Computed values

| formula | symmetry | case | method | lowest q = 0 optical phonon frequency ν_opt (minus sign if imaginary) [cm⁻¹] |
|---|---|---|---|---|
| monoclinic hafnium molybdate | C2/c | - | DFT-PBEsol | 63.84 |
| tetragonal Al2Co3V | P4/mmm | using the VCo3Ga2 cell parameters | DFT-HSE06 | 124.3 |